Formula & Space group & Case & Method & Remark & Result \\
\hline
HfO2:Sc (Pca2₁, 12.5% cation-site substitution, 3.12% of O sites vacant for charge balance) & - & (111) film at 0% biaxial strain, one quasi-random Hf28Sc4O62 cell, uniform polarization reversal through the tetragonal structure & r2SCAN+rVV10 & this method missed its lab check; the tetragonal structure is distorted; real films switch at far lower fields & intrinsic coercive field from the path's steepest slope (forward) 17.0 MV/cm; intrinsic coercive field from the path's steepest slope (backward) 8.4 MV/cm \\
Si2CN4 & Aea2, no. 41 & platinum replacing silicon & DD-RSH-CAM & - & zero phonon line (hole capture at charge -2) 4.14 eV; relaxation energy (hole capture at charge -2) 0.83 eV; mean phonon energy (hole capture at charge -2) 98 meV; classical barrier to nonradiative capture (hole capture at charge -2) 3.29 eV; emission peak if radiative (hole capture at charge -2) 3.31 eV; emission width at 300 K (hole capture at charge -2) 0.69 eV \\
cubic In2O3 & - & selenium replacing oxygen, charge +4, Se relaxed off the site, like an interstitial beside a vacancy, no free-carrier scattering, 1e20 defects/cm³ & r2SCAN + T-matrix and Boltzmann transport & this method missed its lab check on dopants that give free carriers; the defect's scattering is probably a little low & mean phonon-defect scattering rate from the force-constant change alone (0.5 THz) 0.38 ns⁻¹; mean phonon-defect scattering rate from the force-constant change alone (1 THz) 7.8 ns⁻¹; mean phonon-defect scattering rate from the force-constant change alone (1.5 THz) 73 ns⁻¹; mean phonon-defect scattering rate from the force-constant change alone (2 THz) 200 ns⁻¹; mean phonon-defect scattering rate from the force-constant change alone (3 THz) 190 ns⁻¹; mean phonon-defect scattering rate from the force-constant change alone (4 THz) 170 ns⁻¹ \\
F occupying the oxygen site in underdense a-InGaZnO4 (ρ = 5.53 g cm⁻³) & - & at an O site originally bonded to Ga at 1.91 Å, Zn at 2.01 Å, Zn at 2.03 Å, Zn at 2.19 Å & DD-PBE0 & a learned potential made the glass; not checked against measurements; one site in one model & Fermi level, counted upwards from the conduction band minimum, at which the ion takes two electrons and parts into a neutral O vacancy and a distant ion (charge +1) 0.05 eV \\
cyclo[C(CH2CH3)(O)CHCHCHCH]* → EtCp* + O* on Ir(100) & - & - & r2SCAN+rVV10//rev-vdW-DF2 & not checked against measurements & reaction energy (each species adsorbed separately) -0.68 eV \\
extra hydrogen atom in an interstitial position near the boundary between Al2O3 (amorphous) and MoS2 (monolayer) & - & 0.4 Å into the monolayer MoS2 from interface 1, bonded to 1 O at charge +1, bonded to 1 S at charge -1 & r2SCAN+rVV10 & one site in one model; one charge is only metastable; includes a wider rearrangement of the stack; its depth differs with its charge; the same calculation in HSE06 missed its lab check & transition level above valence band of monolayer MoS2 (+1/0) 3.58 eV \\
(001)-oriented Si with an otherwise H-saturated 2×1 surface reconstruction & - & reaction GeCl3* + H* → GeCl2* + HCl(g) (elimination from an adsorbed fragment; the group's Cl leaves with the other site's H) at the two atoms of one dimer (Si-GeCl3 and Si-H), 2.36 nm² cell & HSE06-D3(BJ)//r2SCAN+rVV10 with a ωB97M-V cluster correction & not checked against measurements; the path's product lies well above the lowest; the saddle may be that of another motion & reverse barrier (from the adsorbed products) 0.04 eV \\
a shorted capacitor of polar (Pca21) HfO2 (001) between W(110) electrodes & - & 8 cation planes thick, bcc W strained to fit the film, abrupt single-domain model, polarization counted from cubic fluorite, with 1/2 O removed and 1/2 N added for each outermost cation at its top interface, polarized away from the top interface, at the interface that the polarization points away from & r2SCAN+rVV10 & not checked against measurements & distance from the film's outermost cations to the electrode's first plane 2.84 Å; buckling of the electrode's first plane 0.29 Å; Bader charge of the nearer half of the electrode 4.22 e/nm²; mean Bader charge of the film's outermost N -1.49 e; mean Bader charge of the film's outermost O -1.24 e; greatest height of the film's N beyond its outermost cations 1.57 Å \\
tris(dimethylamino)silane (TDMAS) adsorbed on the bare Pd(111) surface & - & coverage 0.95 per nm², intact & r2SCAN+rVV10 & this method missed its lab check; partly dissociated, with a bond stretched by over 18%; at best metastable, as a reacted form is lower in r2SCAN+rVV10 & adsorption energy (negative if bound) -1.92 eV \\
bulk InF3 & R-3c & etch reaction InF3(s) + 2 CH3CN(g) → InF3(CH3CN)2(g) & RPBE//r2SCAN+rVV10 & only r2SCAN+rVV10 has a lab check's verdict & overall reaction energy per atom removed 0.78 eV \\
In-Ga-Zn oxide (amorphous, 4:1:1 metal atomic ratio) & - & O atom (bonded to 2 In and 1 Ga; 3.11 Å from the defect) at an O vacancy (charge +2; the missing O was bonded to 2 In and 1 Ga; nearest metals Ga at 2.2 Å, In at 2.3 Å, In at 2.4 Å, Zn at 3.0 Å and In at 3.0 Å) & r2SCAN & such values missed their lab check; a learned potential made the glass; includes a lasting rearrangement of the glass & quadrupole coupling C_Q of ¹⁷O 2.00 MHz; field-gradient asymmetry η 0.11 \\
hydroxylated HfO2(-111) (monoclinic) with 2.3 terminal OH, 2.3 bridging OH and 2.3 H2O per square nanometre & - & reaction O-H* + InMe3 → O-InMe2* + CH4 (first ligand exchange), 1.31 nm² cell & r2SCAN+rVV10 & - & H-C distance at the transition state (a bond that the reaction forms) 1.41 Å; In-O distance at the transition state (a bond that the reaction forms) 2.17 Å; O-H distance at the transition state (a bond that the reaction breaks) 1.24 Å; In-C distance at the transition state (a bond that the reaction breaks) 2.45 Å; lower bound on the transition state's imaginary frequency 1057 cm-1 \\
non-crystalline In-Ga oxide of metal composition In:Ga = 3:1 & - & In atom (bonded to 5 O; 3.37 Å from the defect) at interstitial H (charge +1; as a hydroxyl; nearest metals Ga at 2.4 Å, In at 2.6 Å, In at 2.7 Å, In at 2.8 Å and In at 3.1 Å) & LAK on r2SCAN geometries & such values missed their lab check, which had only other elements; a learned potential made the glass & quadrupole coupling C_Q of ¹¹⁵In -349 MHz \\
In-Ga-Zn oxide (amorphous, 1:1:2 metal atomic ratio) & - & Ga atom (bonded to 4 O; 3.84 Å from the defect) at interstitial H (charge -1; as a hydroxyl; nearest metals Zn at 2.4 Å, Zn at 2.5 Å, Zn at 2.5 Å, Ga at 2.5 Å and Zn at 2.9 Å) & HSE06 on r2SCAN geometries & such values missed their lab check; a learned potential made the glass; it may ionize in a larger cell; metals trap two of the electrons, and in HSE06 such forms are almost never as stable as charge +1 & quadrupole coupling C_Q of ⁷¹Ga -8.1 MHz \\
Ag & Fm-3m, no. 225 & Mg solute substituting for Ag at the edge dislocation with Burgers vector 1/2⟨110⟩, Burgers vector 1/2⟨110⟩, line along ⟨112⟩, glide plane (111), one defect per 9.9 Å of line & PBEsol & - & distance from Mg to its nearest atom (in the bulk) 2.87 Å; Löwdin charge of Mg (in the bulk) 0.94 e \\
zircon-type HfSiO4 & - & aluminum–aluminum defect pair (Al_Si–Al_Si), charge 0 & r2SCAN & such values missed their lab check & initial-state O 1s binding-energy shift from the perfect crystal (one atom 3.4 Å from the defect's centre, the higher in value of 2 sorts there) -0.19 eV; initial-state O 1s binding-energy shift from the perfect crystal (one atom 4.1 Å from the defect's centre) -0.17 eV; initial-state O 1s binding-energy shift from the perfect crystal (one atom 4.2 Å from the defect's centre) -0.07 eV \\